DFT results

triclinic ordered Ge0.1875Si0.8125 (P1) / GAM / calculated largest gap near EF: 0.814 eV / calculated E_gap (HOMO-LUMO): 0.814 eV
tetragonal In2Ga2BAs5 (I-4m2), C_B, 1 of 5 replaced / DFT-HSE06 / calculated largest gap near EF: 0.313 eV / calculated E_gap (HOMO-LUMO): 0.000 eV
monoclinic ordered Ge1.5Si1.5N4 (Cc), neutral v_Ge (site 1 of 3), 28-atom simulation cell / DFT-HSE06 / calculated largest gap near EF: 2.768 eV / calculated E_gap (HOMO-LUMO): 1.537 eV / total spin magnetic moment of the cell: 2 μB / largest on-site spin moment: 0.698 μB
Sr2TlInI6 (R3) / DFT-HSE06 / calculated largest gap near EF: 4.019 eV / calculated E_gap (HOMO-LUMO): 4.019 eV